Cd3V2O8 [No. 2]
functional: DFT-HSE06
theoretical band gap: 4.1 eV

hexagonal Laves phase Mn2Co3Ge [P63/mmc]
functional: DFT-r2SCAN
formation energy: -0.2 eV/atom

MoAl5 [No. 182]
functional: DFT-PBE
density: 4.13 g/cm³
energy above competing phases: -10 meV/atom
cohesive energy: 4.15 eV/atom
states at Fermi level: 0.17 per eV per atom
experiment: MoAl5 (phase not stated): density = 3.981 g/cm³ (X-ray)

Sc2RhIn8 [P4/mmm]
functional: DFT-r2SCAN
shear modulus: 30 GPa
Young's modulus: 79 GPa

Au7P10I [No. 162]
functional: DFT-PBE
magnetic moment: 0.0 μB/atom

CuGaI2Br2 [C2]
functional: r²SCAN+rVV10
theoretical band gap: 2.1 eV

Fe2BrF5 [No. 44]
functional: r²SCAN+rVV10
density: 4.09 g/cm³
energy above competing phases: 81 meV/atom
cohesive energy: 4.20 eV/atom

Kurrol's salt (NaPO3) [No. 14]
functional: DFT-r2SCAN
density: 2.62 g/cm³
energy above competing phases: 10 meV/atom
cohesive energy: 4.99 eV/atom
experiment: density = 2.5 g/cm³ (Kurrol's salt, monoclinic, single crystal, pycnometry or flotation)

TlAs4O6F [No. 1]
functional: rev-vdW-DF2
volume: 18 Å³/atom

SrSnN2 [No. 122]
functional: PBE0
theoretical band gap: 2.9 eV

HgCdO2 [No. 12]
functional: DFT-r2SCAN
density: 8.88 g/cm³
energy above competing phases: -17 meV/atom
cohesive energy: 2.66 eV/atom

MnF3 [No. 15]
functional: r²SCAN+rVV10
magnetic moment: 1.0 μB/atom

CoMnTeO6 [No. 102]
functional: a test of r²SCAN+U's magnetic order (no splitting calculated)
mean altermagnetic splitting in HSE06: 0.000 eV

Bi2Ge2TeSe4 [P-3m1]
functional: HSE06+D3
formation energy: -0.3 eV/atom

Ru2O5 [No. 15], bands: r2scan
functional: constrained RPA (on r²SCAN's bands without spin)
repulsion U in the frontier d bands by constrained RPA: 2.0 eV
Hund's coupling J in the frontier d bands by constrained RPA: 0.23 eV
ratio U/W of the frontier d bands by constrained RPA: 0.61
ratio of the cost of moving an electron between two ions to its orbitals' spread by hopping: 0.67

KCoSe2 [No. 122]
functional: r²SCAN+rVV10
theoretical band gap: 0.0 eV